Simulation summary

| compound | case | functional | remark | free energy of reaction (each gas at 1 bar, 25 °C) [eV] | free energy of reaction (each gas at 1 bar, 400 °C) [eV] | free energy of reaction (each gas at 1 bar, 900 °C) [eV] |
|---|---|---|---|---|---|---|
| amorphous Al2SiO5 network | reaction Si-O + H2 → Si-H + H-O of one molecule with one Si-O bond, local geometry of one site picked for a low-energy final state: 1.61 Å bond from the attacked Si (4 O ligands) to the leaving O (bound to 1 Si and 1 Al, 113° apart) | r2SCAN+rVV10 | this method missed its lab check on reaction energies; a learned potential made the glass; other bonds change too; the search is unsure in glasses with a metal | 1.00 | 1.44 | 2.03 |